Calculated properties

When Ac3CrN5 (actinium chromium nitride) in #140 is calculated with r2SCAN, the electron effective mass is 0.97 electron masses. We ran r2SCAN on arsenopyrite-type cobalt diantimonide and found that its bulk modulus is 107 GPa. We ran r2SCAN+rVV10 on CsNa2InBr6 (cesium sodium indium bromide) in #146 and found that its hole mass (in the ab plane) is 4.2 m_e and its hole mass (along c) is 10 m_e. When Fe5CoGe6 in P2/m is calculated with r2SCAN, the largest spin moment within a sphere is 2.39 μB. We ran r2SCAN on intermetallic Mg2AlSn in #139 and found that its volume is 21 Å³ per atom. We ran r2SCAN+rVV10 on CaSn5Se6 (calcium tin selenide) in #12 and found that its shear modulus is 30.8 GPa, its Young's modulus is 77.7 GPa, its Poisson ratio is 0.26, its density is 5.69 g/cm³, its hydrostatic bulk modulus is 54.4 GPa and its universal anisotropy index is 2.1. We ran r2SCAN on Y2MnZnC (yttrium manganese zinc carbide) in #123 and found that its shear modulus is 63.0 GPa, its Young's modulus is 153 GPa, its Poisson ratio is 0.21, its density is 5.39 g/cm³, its hydrostatic bulk modulus is 87.7 GPa and its universal anisotropy index is 0.39. We ran r2SCAN on intermetallic SrMg4Pd2 in #136 and found that its quadrupole coupling size (Mg) is 6.61 MHz, its highest NQR line (Mg) is 1.91 MHz, its field gradient Vzz (Pd) is 5.43 ×10²¹ V/m², its field gradient's asymmetry (Pd) is 0.76, its quadrupole coupling size (Pd) is 86.7 MHz and its highest NQR line (Pd) is 23.8 MHz. When K2NaGaBr4 (potassium sodium gallium bromide) in #10 is calculated with r2SCAN+rVV10, the mean Bader charge (K) is 0.83 e, the mean Bader charge (Na) is 0.88 e, the mean Bader charge (Ga) is 0.66 e and the mean Bader charge (Br) is -0.80 e. We ran r2SCAN on NiAlSi (nickel aluminum silicide) in #166 and found that its formation energy is -0.5 eV per atom. We ran r2SCAN on Y6PS5 in #12 and found that its elastic constant (C44) is 78.3 GPa, its elastic constant (C55) is 78.0 GPa, its elastic constant (C66) is 55.7 GPa, its elastic constant (C15) is -31.2 GPa, its elastic constant (C25) is 30.8 GPa and its elastic constant (C35) is -0.2 GPa. We ran r2SCAN on intermetallic MgIr2Ga in #225 and found that its states at Fermi level with spin-orbit coupling is 0.28 per eV per atom. When intermetallic YAgPb in #189 is calculated with r2SCAN, the field gradient Vzz (Y) is 3.36 ×10²¹ V/m², the field gradient's asymmetry (Y) is 0.79, the field gradient Vzz (Ag) is -0.83 ×10²¹ V/m² and the field gradient's asymmetry (Ag) is 0.13. When Hg2SnBr6 (mercury tin bromide) in #2 is calculated with HSE06, the calculated least direct gap is 2.62 eV, the calculated band gap with spin-orbit coupling is 2.37 eV and the calculated least direct gap with spin-orbit coupling is 2.60 eV. When CuNiCo4Se8 (copper nickel cobalt selenide) in #216 is calculated with r2SCAN, the bulk modulus is 105 GPa. When intermetallic UCoGa in #189 is calculated with r2SCAN, the states at the Fermi level per eV per atom of its element (U 6d) is 0.40, the states at the Fermi level per eV per atom of its element (U 5f) is 1.01, the states at the Fermi level per eV per atom of its element (Co 3d) is 0.27, the states at the Fermi level per eV per atom of its element (Ga 4s) is 0.019 and the states at the Fermi level per eV per atom of its element (Ga 4p) is 0.24. We ran r2SCAN on Ta2CAs in #160 and found that its field gradient Vzz (C) is 0.02 ×10²¹ V/m², its field gradient Vzz (As) is -0.45 ×10²¹ V/m², its field gradient's asymmetry (As) is 0.00, its quadrupole coupling size (As) is 3.38 MHz and its highest NQR line (As) is 1.69 MHz. When Rb2Se2S in Cmc21 is calculated with r2SCAN+rVV10, the field gradient Vzz (Se) is 62.9 ×10²¹ V/m², the field gradient's asymmetry (Se) is 0.05, the field gradient Vzz (S) is -27.7 ×10²¹ V/m², the field gradient's asymmetry (S) is 0.45, the quadrupole coupling size (S) is 46.4 MHz and the highest NQR line (S) is 24.0 MHz. We ran HSE06 on Li2TlCrF8 (lithium thallium chromium fluoride) in #65 and found that its sizes of the largest moments within atomic spheres (Cr) is 2.41 μB. We ran r2SCAN on InGa2AlO6 (indium gallium aluminum oxide) in #15 and found that its mean Bader basin volume (In) is 11.3 Å³, its mean Bader basin volume (Ga) is 8.6 Å³, its mean Bader basin volume (Al) is 3.3 Å³ and its mean Bader basin volume (O) is 13.0 Å³. When RbSb2O8P in #15 is calculated with r2SCAN, the electron mass (along b) is 0.41 m_e, the electron mass (at 11° from the normal to the ab plane) is 0.50 m_e and the electron mass (at 11° from a) is 0.65 m_e. When KGeIO6 in #149 is calculated with r2SCAN, the energy above hull is 6 meV/atom, the cohesive energy is 3.71 eV/atom, the density is 4.19 g/cm³ and the formation energy with spin-orbit coupling is -1.145 eV/atom. When intermetallic Ti4Nb3Mo4 in #12 is calculated with r2SCAN, the states at the Fermi level per eV per atom of its element (Ti 3d) is 1.18, the states at the Fermi level per eV per atom of its element (Nb 4d) is 0.92 and the states at the Fermi level per eV per atom of its element (Mo 4d) is 0.60. We ran r2SCAN on CaInGaF6 (calcium indium gallium fluoride) in #149 and found that its hole mass (in the ab plane) is 1.9 m_e and its hole mass (along c) is 1.9 m_e. We ran r2SCAN+rVV10 on SrLa2Te4 (strontium lanthanum telluride) in #122 and found that its distance to the next valence band is 0.00 eV. When Ca2Os3B5 (calcium osmium boride) in #5 is calculated with r2SCAN, the states at the Fermi level is 0.32 per eV per atom. We ran r2SCAN on intermetallic LaCu2Al2 in #139 and found that its reflectance (450 nm) is 55 %, its reflectance (550 nm) is 55 %, its reflectance (633 nm) is 52 % and its reflectance (650 nm) is 53 %. When intermetallic MgPd2Al in #123 is calculated with r2SCAN, the resistivity times mean free path along worst axis is 9.82 ×10⁻¹⁶ Ω m². We ran r2SCAN+rVV10 on Ba2C2I in #2 and found that its elastic constant (C44) is 16.9 GPa, its elastic constant (C55) is 22.8 GPa, its elastic constant (C66) is 20.6 GPa, its elastic constant (C14) is 6.3 GPa, its elastic constant (C15) is -3.1 GPa and its elastic constant (C16) is -3.0 GPa. When NbPtTe5 (niobium platinum telluride) in #63 is calculated with r2SCAN+rVV10, the mean interband ε2 from 800 to 2500 nm is 23. We ran r2SCAN + SOC on Hg2OI in C2/c and found that its valence spin splitting is 0.00 meV, its valence spin splitting coefficient α is 0.00 eV Å, its conduction spin splitting is 0.00 meV and its conduction spin splitting coefficient α is 0.00 eV Å. We ran r2SCAN on intermetallic Mg2Zn2In in #127 and found that its quadrupole coupling size (Zn) is 7.82 MHz, its highest NQR line (Zn) is 2.34 MHz, its field gradient Vzz (In) is 14.0 ×10²¹ V/m², its field gradient's asymmetry (In) is 0.00, its quadrupole coupling size (In) is 261 MHz and its highest NQR line (In) is 43.6 MHz.